Calculated properties

| formula | symmetry | case | theory | remark | surface formation energy [J m-2] | experimental value |
|---|---|---|---|---|---|---|
| SrBa15O4F24(2 4 -1) surface | Cm, monoclinic | - | r²SCAN | - | 0.38 | - |
| Co3Ni2O8(1 1 -1) surface | C2/m, monoclinic | - | r²SCAN | - | 1.16 | - |
| Al3Pd2U(30-31) surface | P6/mmm, hexagonal | - | r²SCAN | - | 1.67 | - |
| CaMnGe2O6 | C2/c | (11-1) surface | r²SCAN+U | - | 0.93 | - |
| Ti5GeSi2(1 0 3) surface | I4/mcm, tetragonal | - | r²SCAN | - | 2.14 | - |
| TiHf2O6(1 3 -1) surface | P21/c, monoclinic | - | r²SCAN | - | 1.27 | - |
| Ni3Sc2P4(1 1 0) surface | Cmce, orthorhombic | spin polarization neglected | r²SCAN | - | 0.94 | - |
| Ti2Ge3Si(1 1 2) surface | Pmma, orthorhombic | - | r²SCAN | - | 1.33 | - |
| Hg2Th(20-23) surface | P63/mmc, hexagonal | - | r²SCAN | - | 1.07 | - |
| Al2GaZr(2 1 3) surface | I4/mmm, tetragonal | - | r²SCAN | - | 1.65 | - |
| Ti7Ca8SiO24(1 0 0) surface | I4/m, tetragonal | - | r²SCAN | - | 1.33 | - |
| BaCuSb2 | P4/nmm | (101) surface | r²SCAN+rVV10 | - | 0.59 | - |
| AuGeTe(01-12) surface | P-3m1, trigonal | - | r²SCAN+D4 | perhaps lowered by a distortion | 0.07 | - |
| BaAgIn4 | Cmcm | (150) surface | r²SCAN | - | 0.56 | - |
| Ag16HgCd7Si8S32 | Cm | (110) surface | r²SCAN | - | 0.27 | - |
| TiTl2O3(0 1 1) surface | Pnma, orthorhombic | - | r²SCAN | perhaps lowered by a distortion | 0.30 | - |
| Ba3Ag4Cd4 | Immm | (114) surface | r²SCAN | - | 0.51 | - |
| Fe4MnSi3(0 0 1) surface | Amm2, orthorhombic | - | r²SCAN | - | 2.03 | - |
| Ga2Ni9Mn(1 1 2) surface | P4/mmm, tetragonal | - | r²SCAN | - | 2.08 | - |
| NbZn | Fd-3m | (111) surface | r²SCAN | - | 1.70 | - |
| SnAgTm(20-23) surface | P63mc, hexagonal | - | r²SCAN+rVV10 | - | 1.47 | - |
| Zn16SrBa7O24(1 0 0) surface | Fmmm, orthorhombic | - | r²SCAN | - | 0.83 | - |
| ScTaC | P3m1 | (01-11) surface | r²SCAN+rVV10 | - | 2.11 | - |
| FeBaF4(0 1 0) surface | Cmc21, orthorhombic | - | r²SCAN | - | 0.37 | - |
| Zr2Ca3O7(0 0 1) surface | Cmcm, orthorhombic | - | r²SCAN | - | 1.16 | - |
| MoAl2O6(2 1 1) surface | P42/mnm, tetragonal | - | r²SCAN | - | 1.00 | - |
| Bi4Ba3O12(3 1 0) surface | Im-3m, cubic | - | r²SCAN+rVV10 | - | 0.96 | - |
| Cd2HgCa(0 1 0) surface | Cmcm, orthorhombic | - | r²SCAN | - | 0.63 | - |
| ScSbTe3(0 0 1) surface | Pnma, orthorhombic | - | r²SCAN+rVV10 | - | 0.18 | - |
| TiO2-II | Pbcn | (221) surface | r²SCAN | - | 1.18 | TiO2 (rutile, P42/mnm): mean surface energy = 2.2 J/m² (calorimetry) |
| Pd4Se(2 1 2) surface | P-421c, tetragonal | - | r²SCAN+rVV10 | - | 1.53 | - |
| fluorite-type SrCl2 | Fm-3m | (331) surface | r²SCAN+rVV10 | - | 0.38 | - |